1. Co2SnGe2 (P-3m1): PET-OMat-S (machine-learned potential) (remark: without LO-TO splitting) maximum zone-center phonon frequency (no LO-TO splitting) 309 cm⁻¹
2. Bi5SbWO12 (P1), +4.5% biaxial (010) strain at constant perpendicular cell length: DFT (PBEsol) (remark: without LO-TO splitting) maximum zone-center phonon frequency (no LO-TO splitting) 795 cm⁻¹
3. SrCaPt2Cd (Imm2): PET-MAD-S 1.6 (machine-learned potential) (remark: without LO-TO splitting) maximum zone-center phonon frequency (no LO-TO splitting) 177 cm⁻¹
4. half-Heusler LiAlGe: DFT (PBEsol) (remark: without LO-TO splitting) maximum zone-center phonon frequency (no LO-TO splitting) 338 cm⁻¹
5. Pt2NiGa (P4/mmm), [001]–[100] shear strain: +4.5%: DFT (PBEsol) (remark: without LO-TO splitting) maximum zone-center phonon frequency (no LO-TO splitting) 247 cm⁻¹
6. In2Ti2O7 (C2/m), -2% (001) biaxial strain: MACE-MPA-0 (machine-learned potential) (remark: without LO-TO splitting) maximum zone-center phonon frequency (no LO-TO splitting) 837 cm⁻¹
7. ordered Sn0.625Si0.375 (Pm): MACE-MPA-0 (machine-learned potential) (remark: without LO-TO splitting) maximum zone-center phonon frequency (no LO-TO splitting) 297 cm⁻¹
8. In6AlP7 (I-4m2): r2SCAN meta-GGA (remark: without LO-TO splitting) maximum zone-center phonon frequency (no LO-TO splitting) 414 cm⁻¹
9. SnSi2Ge3 (P3m1): DFT (PBEsol) (remark: without LO-TO splitting) maximum zone-center phonon frequency (no LO-TO splitting) 433 cm⁻¹
10. Zr4GaZnC2 (P-6m2): HSE03 (remark: without LO-TO splitting) maximum zone-center phonon frequency (no LO-TO splitting) 575 cm⁻¹
11. MgSe (P42/mnm), +0.8% (100) biaxial strain: GAM (remark: without LO-TO splitting) maximum zone-center phonon frequency (no LO-TO splitting) 313 cm⁻¹
12. GeTe2 (Pbcn): DFT-LDA (remark: without LO-TO splitting) maximum zone-center phonon frequency (no LO-TO splitting) 157 cm⁻¹
13. CoPdAgIn (Pmmm): DFT (PBEsol) (remark: doubtful: it relaxed to a cell whose proportions differ from the given one's by over 8%; without LO-TO splitting) maximum zone-center phonon frequency (no LO-TO splitting) 212 cm⁻¹
14. Cu2ZrCl6 (R3): r2SCAN+D3(BJ) (remark: without LO-TO splitting) maximum zone-center phonon frequency (no LO-TO splitting) 326 cm⁻¹
15. Zn2HgAsI3 (Pm), +2.4% (010) biaxial strain: HSE06 hybrid DFT (remark: without LO-TO splitting) maximum zone-center phonon frequency (no LO-TO splitting) 252 cm⁻¹
16. ordered In0.2Ga0.8P0.2As0.8 (R3m), +1.5% biaxial (0001) strain at constant perpendicular cell length: HSE06 hybrid DFT (remark: without LO-TO splitting) maximum zone-center phonon frequency (no LO-TO splitting) 358 cm⁻¹